Compound; Space group; Method; Ti orbital moment for magnetization along the b axis [μB]; Orbital moment of Ti for c-axis magnetisation [μB]
Mg4TiIn5; P4/mmm; r2SCAN with spin–orbit coupling; -0.040; -0.022